DFT results

## tetragonal (P42/nmc) Hf0.25Zr0.75O2 with Ga on 6.25% of the cation sites and compensating vacancies on 1.56% of the O sites, stress-free, one quasi-random Zr23Hf7Ga2O63 cell
r²SCAN+rVV10 results
remark: this method missed its lab check
relative energy (polar Pca2_1 phase = 0): 2.4 meV per formula unit

## antipolar orthorhombic (Pbca) ZrO2 with La on 3.12% of the cation sites and V on 3.12% of the cation sites, stress-free, one quasi-random Zr30LaVO64 cell
GGA-PBEsol results
remark: not checked against measurements
relative energy (polar Pca2_1 phase = 0): -5.8 meV per formula unit

## tetragonal (P42/nmc) ZrO2 with Y on 3.12% of the cation sites and V on 3.12% of the cation sites, stress-free, one quasi-random Zr30YVO64 cell
r²SCAN+rVV10 results
remark: this method missed its lab check
relative energy (polar Pca2_1 phase = 0): -6.4 meV per formula unit

## antipolar o-Hf0.5Zr0.5O2 (Pbca) with 6.25% of cation sites occupied by Mg and 6.25% by W, zero pressure, one Hf14Zr14Mg2W2O64 SQS
DFT-LDA results
remark: not checked against measurements
relative energy (polar Pca2_1 phase = 0): -10.9 meV per formula unit

## antipolar o-Hf0.5Zr0.5O2 (Pbca) with 9.38% of cation sites occupied by Al and 9.38% by V, zero pressure, one Hf13Zr13Al3V3O64 SQS
DFT-LDA results
remark: not checked against measurements
relative energy (polar Pca2_1 phase = 0): 26.6 meV per formula unit

## vacancy-compensated Pr-doped Hf0.5Zr0.5O2 (monoclinic, P21/c) with 18.8% Pr on cation sites and 4.69% vacancies on O sites, zero pressure, one Hf13Zr13Pr6O61 SQS
HSE06 on r²SCAN+rVV10 geometries results
remark: not checked against measurements; the polar phase is strongly distorted; the monoclinic phase is strongly distorted
relative energy (polar Pca2_1 phase = 0): 14.5 meV per formula unit

## non-polar orthorhombic (Pbcn) HfO2 with La on 12.5% of the cation sites and compensating vacancies on 3.12% of the O sites, with the dopants clustered on neighbouring sites, relaxed lattice, Hf28La4O62 simulation cell
HSE06 on r²SCAN+rVV10 geometries results
remark: not checked against measurements; the polar phase is strongly distorted
relative energy (polar Pca2_1 phase = 0): 28.5 meV per formula unit

## tetragonal (P42/nmc) ZrO2 with Ge on 3.12% of the cation sites and Sn on 3.12% of the cation sites, stress-free, one quasi-random Zr30GeSnO64 cell
GGA-PBEsol results
remark: the same calculation in r2SCAN+rVV10 missed its lab check
relative energy (polar Pca2_1 phase = 0): 0.1 meV per formula unit

## antipolar orthorhombic (Pbca) HfO2 with Y on 3.12% of the cation sites and H on 1.56% of the anion sites, stress-free, one quasi-random Hf31YO63H cell
r²SCAN results
remark: not checked against measurements
relative energy (polar Pca2_1 phase = 0): -13.6 meV per formula unit

## antipolar o-Hf0.5Zr0.5O2 (Pbca) doped with 3.12 cat.% Sc and with H on 1.56% of the anion sites, zero pressure, one Zr16Hf15ScO63H SQS
GGA-PBEsol results
remark: not checked against measurements
relative energy (polar Pca2_1 phase = 0): -10.5 meV per formula unit